Simulation summary

orthorhombic Ca3 La3 Ni4 in Amm2, No. 38 / r2SCAN meta-GGA (remark: metallic, and in good metals electrons carry most of the heat) / B/G: 3.52 / compressional wave velocity: 3.28 km/s / speed of sound (transverse waves): 1.49 km/s / average sound velocity: 1.68 km/s / Debye temperature: 171 K / κ$_{ph}$,min: 0.41 W/m-K
tetragonal Fe1 Ir4 Si3 Y2 in P-4m2, No. 115, 193Ir Mössbauer spectrum / r2SCAN meta-GGA / ⟨δ⟩ relative to Ir metal: 0.77 mm/s
monoclinic Ag1 Al1 Cu1 F6 in C2/c, No. 15 / r²SCAN+U / computed direct band gap: 1.42 eV
monoclinic C$_{4}$H$_{8}$ClF$_{2}$NO$_{2}$ in P2$_{1}$/c, No. 14 / r²SCAN+rVV10 / 2p-projected electron count per N site in the occupied bands: 3.9 / N 2p-band center vs. VBM (occupied states): -7.08 eV / 3p-projected electron count per Cl site in the occupied bands: 5.7 / Cl 3p-band center vs. VBM (occupied states): -0.26 eV / 2p-projected electron count per F site in the occupied bands: 5.3 / F 2p-band center vs. VBM (occupied states): -5.17 eV
orthorhombic Cs1 Cu1 S3 Sc1 in Cmcm, No. 63 / r2SCAN meta-GGA / cell volume per atom: 24.4 Å^3/atom
orthorhombic Ca3 In1 Zn1 in Cmcm, No. 63 / r2SCAN meta-GGA / formation energy per atom: -0.34 eV/atom
hexagonal Co6 P4 Y1 in P-6m2, No. 187 / r2SCAN meta-GGA / cell volume per atom: 11.7 Å^3/atom
orthorhombic ordered Hf$_{0.5}$Zr$_{0.5}$Ge$_{2}$ in Amm2, No. 38 / r2SCAN meta-GGA / 4p-projected electron count per Ge site in the occupied bands: 2.7 / E$_{F}$-referenced center of mass of the occupied Ge 4p partial DOS: -3.97 eV
monoclinic Ba8 Ga2 Ge1 in C2/m, No. 12 / r2SCAN meta-GGA / elastic shear modulus: 7.7 GPa / modulus of elasticity in tension: 19.4 GPa / Poisson ratio: 0.27 / D$_{calc}$: 4.58 g/cc / bulk modulus B: 12.6 GPa / universal anisotropic index: 1.8
Zr4FeN2 in Cmcm / r2SCAN meta-GGA / (ρλ)_max (worst transport axis): 112 ×10⁻¹⁶ Ω m²
orthorhombic B1 C2 V4 in Cmcm, No. 63 / r2SCAN meta-GGA (remark: metallic, and in good metals electrons carry most of the heat) / electronic thermal conductivity κ$_{e}$ at 300 K estimated using the Wiedemann-Franz law: 11 W/m-K / B/G: 1.68 / compressional wave velocity: 9.25 km/s / speed of sound (transverse waves): 5.33 km/s / average sound velocity: 5.92 km/s / Debye temperature: 823 K / κ$_{ph}$,min: 2.4 W/m-K
CuP2 in P21/c / r2SCAN meta-GGA / single-crystal elastic constant C11: 176 GPa / single-crystal elastic constant C12: 66.8 GPa / single-crystal elastic constant C13: 74.5 GPa / single-crystal elastic constant C22: 165 GPa / single-crystal elastic constant C23: 66.0 GPa / single-crystal elastic constant C33: 143 GPa
orthorhombic H1 Mo1 Na1 O5 Zn1 in Pnma, No. 62 / r2SCAN meta-GGA / main component V$_{zz}$ of the EFG tensor at Na: 1.05 ×10²¹ V/m² / asymmetry parameter of the electric field gradient at Na: 0.99 / magnitude of the Na quadrupole coupling constant: 2.64 MHz / highest ν$_{NQR}$(Na): 1.52 MHz / main component V$_{zz}$ of the EFG tensor at Zn: -11.1 ×10²¹ V/m² / asymmetry parameter of the electric field gradient at Zn: 0.15
monoclinic Mg4 Mn1 O5 in C2/m, No. 12 / r²SCAN+U / main component V$_{zz}$ of the EFG tensor at Mn: 1.20 ×10²¹ V/m² / asymmetry parameter of the electric field gradient at Mn: 0.31 / magnitude of the Mn quadrupole coupling constant: 9.59 MHz / highest ν$_{NQR}$(Mn): 2.82 MHz
Mg3Rh4Ga in R-3m / r2SCAN meta-GGA / elastic shear modulus: 75.8 GPa / modulus of elasticity in tension: 194 GPa / Poisson ratio: 0.28 / D$_{calc}$: 8.04 g/cc / bulk modulus B: 148 GPa / universal anisotropic index: 0.09
Rb(O2)2 in Cmce / r2SCAN meta-GGA / 4p-projected electron count per Rb site in the occupied bands: 6.0 / E$_{F}$-referenced center of mass of the occupied Rb 4p partial DOS: -10.95 eV / 2p-projected electron count per O site in the occupied bands: 4.0 / E$_{F}$-referenced center of mass of the occupied O 2p partial DOS: -5.85 eV
ZnGa4 in Fmmm / r2SCAN meta-GGA / reflectivity for light of wavelength 450 nm: 92 % / reflectivity for light of wavelength 550 nm: 89 % / reflectivity for light of wavelength 633 nm: 91 % / reflectivity for light of wavelength 650 nm: 91 %
monoclinic Al3 Au3 Sr1 in P2$_{1}$/m, No. 11 / r2SCAN meta-GGA / cell volume per atom: 20.9 Å^3/atom
orthorhombic Co1 Ni14 Pt1 in Amm2, No. 38 / r2SCAN meta-GGA / net magnetization: 0.78 μB per atom
Sc6In2B in Fm-3m / r2SCAN meta-GGA / interband ε$_{2}$ at 3 eV: 13 / interband ε$_{2}$ at 5 eV: 11
monoclinic Eu1 Ge2 O5 in C2/c, No. 15 / r2SCAN meta-GGA / local magnetic moment on Eu: 6.62 Bohr magnetons
monoclinic C$_{6}$H$_{5}$Br$_{3}$Se in C2/c, No. 15 / r²SCAN+rVV10 / m$_{h}$* along c: 0.33 m₀ / hole effective mass along a*: 0.49 m₀
monoclinic Li2 Pa1 Te3 in C2/m, No. 12 / r²SCAN+rVV10 / 6d-projected electron count per Pa site in the occupied bands: 2.5 / 5f-projected electron count per Pa site in the occupied bands: 1.8 / Pa 5f-band center vs. VBM (occupied states): -0.72 eV / 5s-projected electron count per Te site in the occupied bands: 1.7 / Te 5s-band center vs. VBM (occupied states): -10.87 eV / 5p-projected electron count per Te site in the occupied bands: 4.6
monoclinic B2 Eu1 H6 in C2/m, No. 12 / r²SCAN + SOC / spin part of the magnetisation: 1.06 T